{"formula": "amorphous InGaZnO4 (a-InGaZnO4)", "case": "O atom (bonded to 1 Ga and 2 Zn; 3.30 Å from the defect) at an O vacancy (charge +2; the missing O was bonded to 1 In and 2 Ga; nearest metals In at 2.1 Å, Ga at 2.6 Å, Ga at 2.7 Å, Ga at 2.8 Å and Zn at 3.0 Å)", "xc": "r2SCAN", "remark": "such values missed their lab check; a learned potential made the glass; includes a lasting rearrangement of the glass", "¹⁷O QCC (C_Q) [MHz]": 4.84, "quadrupole asymmetry parameter η": 0.08}